1. SnPbSi6 in R3m: PET-OMat-S (machine-learned potential) formation enthalpy 0.22 eV atom⁻¹
2. Hg5S3SeTe in R3m, -4.5% biaxial strain in the (0001) plane: PBEsol volume per atom 26.6 A^3/atom
3. W2TiVO8 in Cm: PBEsol (remark: doubtful: it relaxed to a cell whose proportions differ from the given one's by over 8%) volume per atom 10.5 A^3/atom
4. AgAuO in Cmme: PBE hole effective mass (harmonic mean over directions) 0.284 mₑ